First-principles data

Calculations on the aqueous cleavage of the Hf-N bond of Hf(OH)3-NH2 (a cluster model of the oxidised surface of a nitride of Hf) by OH⁻ (3 further explicit waters, etchant at 1 mol/L, hydrolysis) with ωB97M-V/SMD//B3LYP-D4 (remark: this method missed its lab check; the change with temperature is unreliable; the metal has fewer neighbors than in many solids, so may react far more easily than its film; the metal may hold too few waters; ωB97M-V's barriers on metals are below measured ones) yield an effective activation Gibbs energy at 80 °C (maximum rise above the lowest preceding minimum, reactants included) of 48.3 kJ mol⁻¹ and a log₁₀(k_TST/s⁻¹) per bond (80 °C, [etchant] = 1 M) of 5.7.

Calculations on the oxidation of the Si–Sn linkage in the SiGeSn model compound SiF3–SnH3 with AcOOH in H2O (3 additional explicit water molecules, 1 M etchant, stepwise oxidation) with ωB97M-V/SMD//B3LYP-D4 (remark: this method missed its lab check; the change with temperature is unreliable) yield an effective activation Gibbs energy at 80 °C (maximum rise above the lowest preceding minimum, reactants included) of 52.1 kJ mol⁻¹ and a log₁₀(k_TST/s⁻¹) per bond (80 °C, [etchant] = 1 M) of 5.2.